First-principles data

cubic indium(III) oxide, Cd-on-In substitution (Cd_In), on In bonded to 6 O at 2.19 Å on average, magnetization 2 μB per cell at charge +1 and 1 μB per cell at charge 0; HSE06 (remark: the same atoms are lower as another defect; such values missed their lab check); full width at half maximum of the emission band at 0 K for electron capture at charge +1 0.40 eV
alpha-aluminum oxide, pair made of the O vacancy and the O vacancy (V_O–V_O), net magnetization 1 μB (q = +1), 0 μB (q = 0); HISS (remark: such values missed their lab check); full width at half maximum of the emission band at 0 K for electron capture at charge +1 0.68 eV; photoluminescence linewidth at 0 K for recombination of a valence-band hole with the defect in charge state 0 0.70 eV